gaseous TeO⁺, doublet, cation of: tellurium monoxide; ωB97X-D3(BJ); d(Te–O) 1.746 Å
alpha-aluminum oxide, Al-site Co, neutral charge state, defect density 1×10²⁰ cm⁻³; HSE06 (partly with r2SCAN force constants) + T-matrix and Boltzmann transport (remark: the same calculation in r2SCAN missed its lab check); mean phonon relaxation rate due to defect scattering at 2 THz 0.16 ns⁻¹; mean phonon relaxation rate due to defect scattering at 3 THz 0.89 ns⁻¹; mean phonon relaxation rate due to defect scattering at 4 THz 3.1 ns⁻¹; mean phonon relaxation rate due to defect scattering at 6 THz 19 ns⁻¹; mean phonon relaxation rate due to defect scattering at 8 THz 31 ns⁻¹; mean phonon relaxation rate due to defect scattering at 12 THz 47 ns⁻¹
a shorted capacitor of tetragonal (P4mm) BaTiO3 (001) between RuO2-ended SrRuO3(001) electrodes, 17 cation planes thick, ending in BaO, at -3% biaxial strain, cubic perovskite SrRuO3 strained to fit the film, abrupt single-domain model, planes counted from the interface that the polarization points away from; r2SCAN+rVV10 (remark: not checked against measurements); average Bader charge of the cations in cation plane 7 1.56 e; average Bader charge of the cations in cation plane 8 2.28 e; average Bader charge of the cations in cation plane 9 1.56 e; average Bader charge of the cations in cation plane 10 2.28 e; average Bader charge of the cations in cation plane 11 1.56 e; average Bader charge of the cations in cation plane 12 2.28 e
2H-molybdenum ditelluride (space group P6_3/mmc, no. 194), Te-site Sn; HSE06; full width at half maximum of the emission band at 300 K for hole capture at charge -1 0.31 eV
RuCp2 adsorbed on α-cristobalite SiO2(101) with 4.9 F per nm², molecularly adsorbed at 0.61 per nm²; CCSD(T)-corrected RPA+rSE//r2SCAN+rVV10 (remark: not checked against measurements; the cluster correction is less sure than usual); adsorption energy E_ads (negative = exothermic) -0.37 eV
pristine p(2×2)-reconstructed Si(100) with buckled dimers, N atom (in C6H18N3Sn; bonded to 2 C and Sn) of reacted Sn(NMe2)4 (split into C6H18N3Sn (on Si) and C2H6N (on Si)), surface coverage 0.85 nm⁻²; r2SCAN ΔSCF on r2SCAN+rVV10 geometries (remark: not checked against measurements; other products may be lower); N 1s binding energy shift with respect to N bound to 2 C and one Sn in gas-phase TDMASn -0.25 eV; initial-state shift ΔE_init(N 1s) relative to N bonded to 2 C and Sn in a free Sn(NMe2)4 molecule 1.10 eV; final-state (screening) part of the N 1s shift (relative to N bonded to 2 C and Sn in gaseous Sn(NMe2)4) -1.35 eV
aqueous conversion of [Y(C6H4O2)(H2O)7]⁺ (capped square antiprismatic, singlet, ligand bound by 2 phenolic O) to [Y(C6H4O2)(H2O)6]⁺ (dodecahedral, singlet, ligand bound by 2 phenolic O), balanced by liquid water; ligand, in any protonation state: catecholate; r2SCAN-D4/SMD//B3LYP-D4 with no outer waters (remark: not checked against measurements); ΔG° at 25 °C -17.1 kJ mol⁻¹
amorphous phase of In-Ga-Zn-O with 2:1:3 cation stoichiometry, O atom (bonded to 1 In, 1 Ga and 2 Zn; 3.04 Å from the defect) at an O vacancy holding one H (charge -1; as H on metal; the missing O was bonded to 1 In, 2 Ga and 1 Zn; nearest metals Ga at 1.3 Å, In at 1.7 Å, Zn at 2.7 Å, Ga at 3.1 Å and Zn at 3.3 Å); r2SCAN (remark: such values missed their lab check; a learned potential made the glass; metals trap two of the electrons, and in HSE06 such forms are almost never as stable as charge +1; the sign means little, as η is near 1); ¹⁷O QCC (C_Q) -2.85 MHz; asymmetry η_Q of the quadrupole coupling tensor 0.92
reduced-density amorphous InGaZnO4 (ρ = 5.53 g cm⁻³), Zn atom (bonded to 4 O and 1 H; to 4 O without the defect; 2.02 Å from the defect) at interstitial H (charge -1; as H on metal; nearest metals Ga at 1.6 Å, Zn at 2.0 Å, Ga at 2.6 Å, Zn at 3.1 Å and In at 3.2 Å); LAK on r2SCAN geometries (remark: such values missed their lab check; a learned potential made the glass; usually not the lowest form at this charge); C_Q(⁶⁷Zn) -23.3 MHz
loss of one H atom from adsorbed CH2C(O)CHC(C)O to the Mo(111) surface, leaving CHC(O)CHC(C)O* and H*; RPBE//rev-vdW-DF2 (remark: not checked against measurements); reaction energy relative to isolated adsorbed species, without coadsorbate interactions 0.16 eV
intermediate of the gas-phase oxygen transfer CoCp(CO) + N2O → CoOCp(CO) + N2, triplet spin state, new bonds formed and old bonds not yet broken; ωB97M-V//ωB97X-D3(BJ) (remark: not checked against measurements); ΔH(298 K) relative to separated reactants 41.6 kJ mol⁻¹
Y5Al3C4 (space group P4/mbm), r2SCAN structure; LAK + Boltzmann transport with a constant relaxation time (remark: the same calculation in r2SCAN missed its lab check on Hall coefficients for a constant mean free path); ordinary Hall effect (OHE) coefficient in a weak a-axis magnetic field at 295 K (negative for electrons) -5.89 ×10⁻¹⁰ m³/C; low-field ordinary R_H (295 K, H ∥ c) -19.2 ×10⁻¹⁰ m³/C; 295 K ordinary Hall coeff. (low field, avg. over directions, − for electrons, + for holes) -10.3 ×10⁻¹⁰ m³/C
the gas-phase dissociative electron attachment e⁻ + HfH3Cl → HfH3⁻ + Cl; CCSD(T)//ωB97X-D3(BJ) (remark: not checked against measurements; a ground state's spin is unsure; spin-contaminated); 0 K thermochemical limit for the reaction 4.97 eV
gas-phase reaction V(nPr)Cl3 → VCl3 + nPr; r2SCAN-D4//PBE0-D3(BJ); enthalpy of bond dissociation at 298 K 181.6 kJ mol⁻¹
Pt2CuIn (space group P4/mmm, no. 123); r2SCAN with spin–orbit coupling + Boltzmann transport (remark: the same calculation in r2SCAN missed its lab check); ρ_ph along the a axis at 295 K 10.2 μΩ cm; electron-phonon resistivity at 295 K along [001] 5.87 μΩ cm; direction-averaged phonon-limited resistivity at 295 K 8.17 μΩ cm
Ru(0001) with one fcc-bound H atom per top-layer Ru atom, C atom (in C6H12; bonded to 2 H and 2 C; one of 2 alike) of reacted 3-hexyne (turned into C6H11 (with H from the slab, on H and Ru)), surface coverage 0.99 nm⁻²; r2SCAN ΔSCF on r2SCAN+rVV10 geometries (remark: its lab check passed, but had no case like this; other products may be lower); C 1s core-electron binding energy (CEBE) from E_F on a scale anchored to one measured line 284.17 eV